{"compound": "CN2Sn", "space_group": "R-3m", "method": "MACE-MPA-0 (machine-learned potential)", "remark": "without LO-TO splitting", "highest-frequency Γ mode without LO–TO splitting [cm^-1]": 1962}
{"compound": "HfO2", "space_group": "P42/nmc", "system": "at 7.5 GPa", "experiment": "HfO2 (monoclinic, P21/c) at ambient pressure: highest zone-centre phonon 774 cm⁻¹ (highest Raman-active mode, Raman spectroscopy)", "method": "GGA-PBE", "remark": "without LO-TO splitting", "highest-frequency Γ mode without LO–TO splitting [cm^-1]": 680}
{"compound": "AlGaInSb3", "space_group": "P3m1", "system": "+3.6% strain applied along the [11-20] axis", "method": "GGA-PBEsol", "remark": "without LO-TO splitting", "highest-frequency Γ mode without LO–TO splitting [cm^-1]": 308}
{"compound": "orthorhombic dimolybdenum carbide", "system": "2.5 GPa", "method": "LDA", "remark": "without LO-TO splitting", "highest-frequency Γ mode without LO–TO splitting [cm^-1]": 731}
{"compound": "GeSiC2", "space_group": "P3m1", "system": "+1% biaxial strain in the (0001) plane", "method": "GGA-PBEsol", "remark": "without LO-TO splitting", "highest-frequency Γ mode without LO–TO splitting [cm^-1]": 846}
{"compound": "L10 CuNi", "space_group": "P4/mmm", "system": "+3% uniaxial strain along [100]", "method": "r²SCAN", "remark": "without LO-TO splitting", "highest-frequency Γ mode without LO–TO splitting [cm^-1]": 288}
{"compound": "CdI2-type titanium ditelluride", "method": "PBE+D3(BJ)", "remark": "without LO-TO splitting", "highest-frequency Γ mode without LO–TO splitting [cm^-1]": 283}
{"compound": "BaCaTiO4", "space_group": "I4mm", "method": "GGA-PBEsol", "remark": "without LO-TO splitting", "highest-frequency Γ mode without LO–TO splitting [cm^-1]": 609}